Simulation summary

Mo6TiHf7 (Pm) by HISS (remark: doubtful: it includes the strain energy of another functional's geometry) → energy of mixing from Ti4Mo3 and Hf4Mo3 in the R-3m structure 4.531 meV/atom